GGA-PBEsol run on LaAg2BiO2Se2 (P4mm) (remark: without LO-TO splitting) finished: highest zone-center phonon frequency = 413 cm⁻¹
HSE run on Pt2Ge (P63/mmc) (remark: doubtful: it includes the strain energy of another functional's geometry) finished: formation energy = -0.4 eV per atom